Computed values

According to r2SCAN on HSE06 geometries, fluorine substituting for oxygen next to carbon substituting for oxygen in HZO [#7] (polar orthorhombic phase, Hf and Zr in alternating (001) planes, charge state 0, S = 1/2, at the O site with 1 Hf and 2 Zr neighbours (mean 2.11 Å) and the O site with 2 Hf and 2 Zr neighbours (mean 2.19 Å), approximate C1 symmetry) (remark: this charge is never the stable one) has a net spin on all the C atoms of 0.67 electrons, a net spin on all the F atoms of 0.00 electrons, a net spin on all the Hf atoms of 0.05 electrons, a net spin on all the O atoms of 0.20 electrons and a net spin on all the Zr atoms of 0.08 electrons.